the dication [In(CHN₄)(H₂O)₅]²⁺ in water (octahedral, singlet, ligand bound by 1 ring N; ligand, in any protonation state: tetrazolate) was studied in ωB97M-V/SMD//B3LYP-D4 with no outer waters, where its In-N(ring) bond order (Wiberg) equals 0.45, its lowest In–OH2 Wiberg bond index equals 0.30 and its greatest In–Ow Wiberg index among the water ligands equals 0.32. the [In(C₃H₄N₂)(H₂O)₅]3+ cation in aqueous media (octahedral, singlet, ligand bound by 1 ring N, protonated at ring N; ligand, in any protonation state: imidazole) was studied in ωB97M-V/SMD//B3LYP-D4 with no outer waters, where its In-N(ring) bond order (Wiberg) equals 0.45 and its In–OH2 Wiberg bond index equals 0.31.